DFT results

formula & functional & valence offset (film less substrate) [eV] & conduction offset (film less substrate) [eV] \\
\hline
Fm-3m MgO(100) on R-3m Bi2Te2Se(0001) & r²SCAN+rVV10 with HSE06 band edges & -1.34 & 5.06 \\
rhombohedral BaTiO$_3$(11$\bar{2}$0) grown on orthorhombic CaZrO$_3$(001) & r²SCAN+rVV10 with HSE06 band edges & 0.0901 & -1.88 \\
P-3m1 SrMg2Sb2(10-11) on P42/mnm SnO2(101), fit 2 & r²SCAN+rVV10 with HSE06 band edges & 3.00 & 1.44 \\
antifluorite Na$_2$O(110) grown on tetragonal CuGaS$_2$(110) & r²SCAN+rVV10 with HSE06 band edges & -1.90 & -0.489 \\
rhombohedral La$_4$Ti$_3$O$_{12}$(0001) grown on hexagonal MoSe$_2$(0001) & r²SCAN+rVV10 with HSE06 band edges & -1.22 & 1.87 \\
rhombohedral Ba$_3$As$_2$O$_8$(0001) grown on tetragonal AgInS$_2$(103), coincidence cell 2 & r²SCAN+rVV10 with HSE06 band edges & -1.82 & 2.99 \\
P63/mmc K3As(10-10) on I-42d CuGaSe2(103) & r²SCAN+rVV10 with HSE06 band edges & 0.524 & -0.111 \\
Fm-3m K2SnCl6(100) on Fm-3m RbBr(100) & r²SCAN+rVV10 with HSE06 band edges & -0.374 & -2.04 \\